DFT results

Formula & Space group & lab value & Functional & Result \\
\hline
MnRhSb & F-43m & - & PBE & ρ$_{calc}$ 8.18 g cm⁻³; E$_{hull}$ (compound itself excluded from the hull) 85 meV per atom; atomization energy per atom 4.34 eV/atom; total DOS at the Fermi energy 0.65 per eV per atom \\
K$_{2}$C$_{2}$O$_{5}$ & P2$_{1}$, monoclinic & - & r²SCAN & ρ$_{calc}$ 2.34 g cm⁻³; E$_{hull}$ (compound itself excluded from the hull) 6 meV per atom; atomization energy per atom 5.21 eV/atom \\
Rb2Pb3O7 & C2/m & - & r²SCAN+rVV10 & ρ$_{calc}$ 7.91 g cm⁻³; E$_{hull}$ (compound itself excluded from the hull) 33 meV per atom; atomization energy per atom 3.83 eV/atom \\
Sc$_{3}$CrN$_{4}$ & Pm$\bar{3}$m, cubic & - & PBE & ρ$_{calc}$ 4.66 g cm⁻³; E$_{hull}$ (compound itself excluded from the hull) 62 meV per atom; atomization energy per atom 6.19 eV/atom \\
Lu$_{4}$BiO$_{4}$Br & Cmmm, orthorhombic & - & r²SCAN & ρ$_{calc}$ 9.67 g cm⁻³; E$_{hull}$ (compound itself excluded from the hull) 15 meV per atom; atomization energy per atom 6.27 eV/atom \\
RbLu$_{2}$TaO$_{6}$ & P2$_{1}$, monoclinic & - & r²SCAN+rVV10 & ρ$_{calc}$ 8.97 g cm⁻³; E$_{hull}$ (compound itself excluded from the hull) 36 meV per atom; atomization energy per atom 6.92 eV/atom \\
NaLi3F4 & R-3m & - & r²SCAN & ρ$_{calc}$ 2.78 g cm⁻³; E$_{hull}$ (compound itself excluded from the hull) 32 meV per atom; atomization energy per atom 4.25 eV/atom \\
CaUMoO$_{6}$ & P$\bar{1}$, triclinic & - & r²SCAN+U & ρ$_{calc}$ 6.72 g cm⁻³; E$_{hull}$ (compound itself excluded from the hull) 50 meV per atom \\
SnP2Se6 & R3 & - & r²SCAN+rVV10 & ρ$_{calc}$ 4.64 g cm⁻³; E$_{hull}$ (compound itself excluded from the hull) -49 meV per atom; atomization energy per atom 3.21 eV/atom \\
Na$_{2}$FeIO$_{6}$ & P2$_{1}$/c, monoclinic & - & r²SCAN & ρ$_{calc}$ 4.94 g cm⁻³; E$_{hull}$ (compound itself excluded from the hull) 12 meV per atom; atomization energy per atom 3.73 eV/atom \\
TlAlSiTe4 & I222 & - & r²SCAN+rVV10 & ρ$_{calc}$ 5.40 g cm⁻³; E$_{hull}$ (compound itself excluded from the hull) 1 meV per atom; atomization energy per atom 3.34 eV/atom \\
MnTa$_{2}$O$_{6}$ & P4$_{2}$/mnm, tetragonal & MnTa2O6 (columbite, Pbcn): density 8.02 g/cm³ (X-ray density) & r²SCAN+U & ρ$_{calc}$ 8.00 g cm⁻³; E$_{hull}$ (compound itself excluded from the hull) 10 meV per atom \\
Ce$_{2}$Fe$_{15}$Ga$_{2}$ & R$\bar{3}$m, rhombohedral & - & r²SCAN & ρ$_{calc}$ 7.76 g cm⁻³; E$_{hull}$ (compound itself excluded from the hull) 134 meV per atom; atomization energy per atom 4.40 eV/atom; total DOS at the Fermi energy 0.77 per eV per atom \\
NiThO$_{3}$ & Pm$\bar{3}$m, cubic & - & r²SCAN+U & ρ$_{calc}$ 9.93 g cm⁻³; E$_{hull}$ (compound itself excluded from the hull) 435 meV per atom \\
RbMn$_{2}$SbO & I4mm, tetragonal & - & r²SCAN & ρ$_{calc}$ 4.81 g cm⁻³; atomization energy per atom 3.36 eV/atom; total DOS at the Fermi energy 0.144 per eV per atom \\
Mg2H3(BH4) & R-3m & - & r²SCAN & ρ$_{calc}$ 1.23 g cm⁻³; E$_{hull}$ (compound itself excluded from the hull) 69 meV per atom; atomization energy per atom 2.79 eV/atom \\